Computed values

CdZnSeS (R3m) by hybrid DFT (HSE06) → formation energy -0.8 eV per atom
TlSe-type TlInS2 (I4/mcm), temperature: 600, bands: hse06, carriers: electrons, doping: 19 by strained cells' levels (r²SCAN, without spin-orbit coupling) → electrons' deformation potential 4.3 eV